Calculated properties

formula  case  theory  remark  initial-state O 1s core-level shift (CLS) from the mean O binding energy in the defect-free film [eV]  defect-induced initial-state shift in the O 1s binding energy of the same atom [eV]
amorphous InGaZnO₄ quenched at 3 K/ps  O atom (bonded to 1 In and 3 Zn; 3.05 Å from the defect) at an O vacancy (charge +2; the missing O was bonded to 2 In and 1 Ga; nearest metals In at 2.5 Å, In at 2.6 Å, Ga at 2.6 Å, Ga at 3.2 Å and Zn at 3.2 Å)  r²SCAN  not checked against measurements; a learned potential made the glass; without the cell's charged background, about 0.2 eV higher per unit of positive charge; with the core hole its sign may differ  0.13  -0.20